Computed values

We ran HSE06 on r2SCAN geometries on a Zn atom (neighbours O at 1.95, 2.03 and 2.04 Å; H at 1.73 Å; nearest metal Zn at 2.81 Å; 1.73 Å from the defect) at an O vacancy holding one H (charge 0; as H on metal; the missing O was bonded to 1 In and 2 Zn; nearest metals Zn at 1.8 Å, Zn at 1.8 Å, In at 2.6 Å, Ga at 3.3 Å and Ga at 3.7 Å) in amorphous indium gallium zinc oxide with an atomic ratio of In:Ga:Zn = 1:2:1 (remark: not checked against measurements; a learned potential made the glass; the isotropic part lacks core polarization; this form is never the stable one in HSE06) and found that its zinc-67 isotropic hyperfine constant is -8.9 MHz, its zinc-67 principal hyperfine parameter A of smallest magnitude is -7.0 MHz, its intermediate-magnitude principal value of the ⁶⁷Zn hyperfine tensor is -9.4 MHz and its ⁶⁷Zn hyperfine principal value (largest in magnitude) is -10.4 MHz.
We ran ωB97M-V//ωB97X-D3(BJ) on gaseous GeMe2(OMe) (name: methoxodimethylgermanium) (remark: not checked against measurements) and found that its IP_vert is 7.43 eV, its adiabatic ionisation energy is 6.29 eV, its electron affinity (vertical) is 0.78 eV, its adiabatic electron affinity Eea is 1.56 eV and its vertical detachment energy (VDE) of the anion is 2.07 eV.
When a single Ru adatom on Cu(100) with Pb in a quarter of its top layer is calculated with RPBE (remark: not checked against measurements; the adatom is metastable, as it's lower once it enters or rearranges the surface; it may sink or react before it hops; the added element's arrangement is assumed), the Ed (hopping, easiest direction) is 0.558 eV and the energy barrier for the exchange mechanism with a surface atom is 0.221 eV.
We ran DD-PBE0 on HSE06 geometries on a lanthanum-on-zirconium substitution in monoclinic O2Zr (P2_1/c) (charge +1, spin 1, about C1 symmetry, nucleus: Zr with 7 O at 2.01 to 2.35 Å, 2.13 Å from the atom with the most spin) (remark: a lower, rearranged state exists; the isotropic part lacks core polarization) and found that its ⁹¹Zr anisotropic hyperfine coupling constant b (A∥ = a + 2b) is -0.64 MHz.
We ran ωB97M-V//ωB97X-D3(BJ) on the gas-phase dissociation Si2F6⁺ → SiF3⁺ + SiF3 (parent molecule: hexafluorodisilane) (remark: not checked against measurements) and found that its ΔE_diss(0 K) is 1.17 eV.
We ran RPBE on r2SCAN geometries on dissolved Ru in W (Pm-3n) (remark: the same calculation in r2SCAN missed its lab check on differences between solutes) and found that its equilibrium vacancy-mechanism diffusion activation energy Q, measured from its lowest-energy site is 6.28 eV.
When a single Sn-for-Ir substitution 0.6 Å under the terminating Si plane of IrSi(011) (unit cell with b < a < c, Sn leaves the site during geometry optimization) is calculated with RPBE on rescaled rev-vdW-DF2 geometries (remark: the same calculation in rev-vdW-DF2 missed its lab check on pure metals; metastable, as the impurity lies lower away from the site), the substitutional defect formation energy with chemical potentials from solid α-Sn and solid Ir is 0.43 eV.
When a Si dangling bond (backed by three O) with added Cl near the interface of nitrided SiO2 on Si(001) (5.9 Å into the amorphous SiO2 from interface 1) is calculated with r2SCAN (remark: one site in one model; the site was built around H, so may be tight; a lower structure may be missing; not checked against measurements), the Eb(Cl) at constant q = 0 (vs. free Cl atom, Eb > 0 means bound) is 3.84 eV, the energy required to remove Cl as a free atom with EF at the top of the Si valence band is 3.84 eV, the binding energy relative to an isolated Cl atom with the Fermi level at Si midgap (positive = bound) is 3.84 eV and the Eb vs. free Cl atom (EF = EC of Si, positive if bound) is 3.84 eV.